GeO₈SiSn₂ [Cmmm, No. 65] / rigid-ion Morse (force field) / lowest zone-centre optic mode frequency (negative when imaginary): 54.22 cm⁻¹
BiSbSTe2 [Cm] / PET-OMAD-S (machine-learned potential) / lowest zone-centre optic mode frequency (negative when imaginary): 38.80 cm⁻¹
B₄C₄HfSr [P4/m, No. 83] / PET-OMAD-S (machine-learned potential) / lowest zone-centre optic mode frequency (negative when imaginary): 109.0 cm⁻¹
AlBN₂ [P3m1, No. 156] / LDA / lowest zone-centre optic mode frequency (negative when imaginary): 306.9 cm⁻¹
B3InP4 [P-4m2] / MACE-MPA-0 (machine-learned potential) / lowest zone-centre optic mode frequency (negative when imaginary): 74.24 cm⁻¹
La2TiRuO6 [P4/mmm] / CHGNet 0.3.0 (machine-learned potential) / lowest zone-centre optic mode frequency (negative when imaginary): -248.5 cm⁻¹
AlGa₄InN₆ [Cm, No. 8] / PBE / lowest zone-centre optic mode frequency (negative when imaginary): 128.9 cm⁻¹ / average high-frequency dielectric constant: 6.088 / zero-frequency electronic refractive index (directional average): 2.467
C₃Ge₁₃ [Cm, No. 8] / GFN1-xTB (tight binding) (remark: doubtful: it relaxed to a cell whose proportions differ from the given one's by over 8%) / lowest zone-centre optic mode frequency (negative when imaginary): 47.22 cm⁻¹
alpha-quartz silica [P3₂21, No. 154], +2% biaxial strain in the (0001) plane / PBE / lowest zone-centre optic mode frequency (negative when imaginary): 95.62 cm⁻¹ / average high-frequency dielectric constant: 2.376 / zero-frequency electronic refractive index (directional average): 1.541 / birefringence (ne − no): 0.001; vs experiment: unstrained SiO2 (quartz, P3121): refractive index = 1.5442 (at 589 nm, 293 K), size of the birefringence = 0.009 (approximate value); unstrained SiO2 (α-quartz, P3121): electronic permittivity = 2.4
Ti5CN4 [C2/m] / GFN1-xTB (tight binding) / lowest zone-centre optic mode frequency (negative when imaginary): 134.7 cm⁻¹
NaTl-type lithium aluminide, +1.5% biaxial strain in the (001) plane / PBE / lowest zone-centre optic mode frequency (negative when imaginary): 255.7 cm⁻¹
Ga₂InP₂Sb [I4̄m2, No. 119] / r²SCAN / lowest zone-centre optic mode frequency (negative when imaginary): 62.75 cm⁻¹
HfGe2SiO8 [P3m1] / PBEsol / lowest zone-centre optic mode frequency (negative when imaginary): -132.1 cm⁻¹
Al₂HfO₆Pb [P4/mmm, No. 123] / MACE-MPA-0+D3(BJ) (machine-learned potential) / lowest zone-centre optic mode frequency (negative when imaginary): -184.5 cm⁻¹
Au₄Cl₃N₃ [C2, No. 5] / PBE / lowest zone-centre optic mode frequency (negative when imaginary): -144.8 cm⁻¹
AsGaInP [R3m, No. 160] / LDA / lowest zone-centre optic mode frequency (negative when imaginary): 54.33 cm⁻¹